With SevenNet-0 (machine-learned potential), we obtain for Sn<sub>2</sub>GeSiN<sub>4</sub> in Pma2, No. 28 a bulk modulus of 89 GPa.

With PET-OMAD-S (machine-learned potential), we obtain for W<sub>2</sub>MoCrN<sub>4</sub> in P-3m1, No. 164 a bulk modulus of 356 GPa.

Calculations on NaLiNb<sub>2</sub>O<sub>6</sub> in R3, No. 146 with PW91 yield a bulk modulus of 101 GPa.

With PET-MAD-S 1.6+D3(BJ) (machine-learned potential), we obtain for Sb<sub>4</sub>Se<sub>3</sub>TeS<sub>2</sub> in Cm, No. 8 a bulk modulus of 28 GPa.

With PET-OMAD-S+D3(BJ) (machine-learned potential), we obtain for HfTi<sub>3</sub>N<sub>4</sub>Cl<sub>4</sub> in Cmm2, No. 35 a bulk modulus of 55 GPa.

With PBEsol, we obtain for Mg4AsBr5 in P-62m a bulk modulus of 29 GPa.

Calculations on Cs4SnPb3Br12 in Im-3m with PET-OMat-S+D3(BJ) (machine-learned potential) yield a bulk modulus of 21 GPa.

With PET-OMAD-S+D3(BJ) (machine-learned potential), we obtain for YSc<sub>2</sub>N<sub>3</sub> in I4/mmm, No. 139 a bulk modulus of 192 GPa.

With GFN1-xTB (tight binding), we obtain for Al<sub>3</sub>GaAs<sub>4</sub> in P-43m, No. 215 a bulk modulus of 65 GPa.

Calculations on AgCuAl2 in Imm2 with PBE yield a bulk modulus of 100 GPa.

With MACE-MPA-0+D3(BJ) (machine-learned potential), we obtain for HfZrCl<sub>8</sub> in P2, No. 3 a bulk modulus of 14 GPa.

Calculations on SnGeSSe<sub>3</sub> in Pm, No. 6 with PET-MAD-S 1.6+D3(BJ) (machine-learned potential) yield a bulk modulus of 38 GPa.

With PBEsol, we obtain for Sc<sub>2</sub>InAlN<sub>4</sub> in R-3m, No. 166 a bulk modulus of 213 GPa.

With PET-OMAD-S (machine-learned potential), we obtain for Hg<sub>2</sub>AsI in R3m, No. 160 a bulk modulus of 27 GPa.

Calculations on Al<sub>2</sub>PAs in Pmn2<sub>1</sub>, No. 31 with PBEsol yield a bulk modulus of 79 GPa.

Calculations on Al6Co2Ni in P-31m with MEAM (force field) (remark: doubtful: it relaxed to a cell whose proportions differ from the given one's by over 8%) yield a bulk modulus of 119 GPa.

With PBEsol, we obtain for LiBaPdH3 in P63/mmc a bulk modulus of 44 GPa.

Calculations on ZrHfTi<sub>2</sub>N<sub>4</sub> in C2/m, No. 12 with MACE-MPA-0 (machine-learned potential) yield a bulk modulus of 252 GPa.

With Stillinger-Weber (force field), we obtain for Hg<sub>2</sub>ZnS<sub>2</sub>Se in P3m1, No. 156 a bulk modulus of 70 GPa.

With PET-OMAD-S (machine-learned potential), we obtain for Rh<sub>4</sub>SbAs in R-3m, No. 166 a bulk modulus of 187 GPa.

With PET-OMat-S+D3(BJ) (machine-learned potential), we obtain for SiGe5N8 in I-4 a bulk modulus of 200 GPa.

With LDA, we obtain for Co<sub>3</sub>RuSi<sub>8</sub> in Pm-3m, No. 221 a bulk modulus of 201 GPa.

With PET-OMat-S (machine-learned potential), we obtain for Mg<sub>8</sub>SiGe<sub>3</sub> in Pm-3m, No. 221 a bulk modulus of 56 GPa.

With MACE-MPA-0 (machine-learned potential), we obtain for In<sub>2</sub>AlBO<sub>6</sub> in R32, No. 155 a bulk modulus of 139 GPa.

With PBEsol, we obtain for Pb<sub>4</sub>S<sub>2</sub>SeTe in C2/m, No. 12 a bulk modulus of 54 GPa.

With rigid-ion Morse (force field), we obtain for BaSrZrTiO<sub>6</sub> in F-43m, No. 216 a bulk modulus of 171 GPa.

With PET-MAD-S 1.6 (machine-learned potential), we obtain for hexagonal ditantalum nitride in P-31m, No. 162 a bulk modulus of 240 GPa. In experiments on Ta2N (phase not stated), the bulk modulus is 360 GPa.

With SevenNet-0 (machine-learned potential), we obtain for CdMg<sub>3</sub>ZnO<sub>5</sub> in Cm, No. 8 a bulk modulus of 111 GPa.

Calculations on FeCo<sub>2</sub>Pt in Pmmm, No. 47 with MACE-MPA-0 (machine-learned potential) yield a bulk modulus of 189 GPa.

Calculations on Cd2HgZn2Se5 in Cm with Stillinger-Weber (force field) yield a bulk modulus of 59 GPa.

Calculations on Ge3Sn3N8 in P-6 with MACE-MPA-0 (machine-learned potential) yield a bulk modulus of 121 GPa.

With MACE-MPA-0+D3(BJ) (machine-learned potential), we obtain for TiSiN2O in Cc (remark: doubtful: it relaxed to a cell whose proportions differ from the given one's by over 8%) a bulk modulus of 106 GPa.